Computed values

Q: What does GGA-PBEsol give for Cu6In2BiSb (P-6m2)?
A: The enthalpy of formation is 0.18 eV atom⁻¹.

Task: estimate the SOGGA result for the lithium copper tin telluride LiCuSnTe3 (P2_1/m).
Answer: enthalpy of formation -0.30 eV atom⁻¹

Task: estimate the r2SCAN+SOC result for intermetallic TaNb (Pmm2).
Answer: enthalpy of formation 0.00 eV atom⁻¹

Q: What does r²SCAN give for BaNi2Ga5 (Immm)?
A: The enthalpy of formation is -0.45 eV atom⁻¹.

Task: estimate the GGA-PBEsol result for IrPt5Cu4 (P4/mmm).
Answer: enthalpy of formation -0.07 eV atom⁻¹

Q: What does GGA-PBEsol give for intermetallic CoTl2 (Fddd)?
A: The enthalpy of formation is 0.31 eV atom⁻¹.

Task: estimate the GGA-PBEsol result for the titanium vanadium molybdenum carbide Ti2VMoC4 (C2/m).
Answer: enthalpy of formation -0.64 eV atom⁻¹

Task: estimate the r²SCAN result for the potassium ruthenium oxide K4RuO4 (C2/m).
Answer: enthalpy of formation -1.44 eV atom⁻¹

Q: What does MS0 give for In2AlP2As (Cm) (remark: doubtful: it includes the strain energy of another functional's geometry)?
A: The enthalpy of formation is -0.41 eV atom⁻¹.

Q: What does LDA give for Cd2GeSe4 (P1) (remark: doubtful: it includes the strain energy of another functional's geometry)?
A: The enthalpy of formation is -0.30 eV atom⁻¹.

Q: What does r²SCAN give for Zr3TiSb2As2 (P-3m1) (ordered, space group P3m1, 5% unlike pairs) (remark: doubtful: a label or description may not fit the structure that was computed)?
A: The enthalpy of formation is -1.06 eV atom⁻¹.

Q: What does GGA-PBEsol give for CaHgPH (R-3m)?
A: The enthalpy of formation is -0.51 eV atom⁻¹.

Q: What does r²SCAN give for the palladium iron boride PdFe5B2 (Immm)?
A: The enthalpy of formation is -0.02 eV atom⁻¹.

Q: What does SCAN+rVV10 give for SrMgPF (P4/nmm)?
A: The enthalpy of formation is -2.31 eV atom⁻¹.

Q: What does MACE-MPA-0+D3(BJ) (machine-learned potential) give for Ag4HgGe2S7 (Cc)?
A: The enthalpy of formation is -0.28 eV atom⁻¹.

Q: What does GGA-PBEsol give for intermetallic BaMg2LaFe (Imma) (C2/m atomic arrangement)?
A: The enthalpy of formation is 0.11 eV atom⁻¹.

Q: What does MS1 give for the scandium aluminum selenide Sc2AlSe (R3m)?
A: The enthalpy of formation is -0.91 eV atom⁻¹.

Task: estimate the PET-OMat-S (machine-learned potential) result for intermetallic Mn2Al3Ga3 (C222).
Answer: enthalpy of formation -0.14 eV atom⁻¹

Q: What does GGA-PBEsol give for intermetallic GaAl2Bi3 (P3m1)?
A: The enthalpy of formation is 0.09 eV atom⁻¹.

Task: estimate the HSE06 result for Ca3Ta2O3S4 (P6_3).
Answer: enthalpy of formation -2.21 eV atom⁻¹

Task: estimate the mBEEF result for Sc8Te3Se (Amm2) (remark: doubtful: it includes the strain energy of another functional's geometry).
Answer: enthalpy of formation -0.83 eV atom⁻¹

Task: estimate the PET-OMat-S (machine-learned potential) result for intermetallic CaPdSn2 (Cmcm).
Answer: enthalpy of formation -0.61 eV atom⁻¹

Q: What does PET-OMat-S (machine-learned potential) give for MnFe2Ni (P4/mmm)?
A: The enthalpy of formation is 0.02 eV atom⁻¹.

Q: What does MACE-MPA-0 (machine-learned potential) give for the nickel gallium arsenide Ni7GaAs2 (I4/mmm)?
A: The enthalpy of formation is -0.26 eV atom⁻¹.

Q: What does GGA-PBEsol give for Fe5Pb (Cmmm)?
A: The enthalpy of formation is 0.32 eV atom⁻¹.

Task: estimate the PET-OMAD-S (machine-learned potential) result for the gold aluminum selenide AuAlSe2 (R-3m).
Answer: enthalpy of formation -0.49 eV atom⁻¹

Task: estimate the rev-vdW-DF2 result for the hafnium zirconium platinum telluride HfZrPtTe6 (P3m1).
Answer: enthalpy of formation -0.70 eV atom⁻¹

Task: estimate the vdW-DF-C09 result for CaScIrPt (Amm2).
Answer: enthalpy of formation -0.69 eV atom⁻¹

Q: What does PET-MAD-S 1.6 (machine-learned potential) give for Y3Hg2Al7 (R-3m)?
A: The enthalpy of formation is -0.40 eV atom⁻¹.

Task: estimate the HSE06 result for intermetallic Hf4MnCu (P4/mmm) (remark: doubtful: it includes the strain energy of another functional's geometry).
Answer: enthalpy of formation 0.18 eV atom⁻¹

Task: estimate the TM result for the zirconium tungsten chromium nitride ZrW3CrN5 (R3m) (remark: doubtful: it includes the strain energy of another functional's geometry).
Answer: enthalpy of formation -0.39 eV atom⁻¹

Task: estimate the r²SCAN result for UIrPb2 (Immm) (remark: doubtful: it relaxed to a cell whose proportions differ from the given one's by over 8%).
Answer: enthalpy of formation -0.08 eV atom⁻¹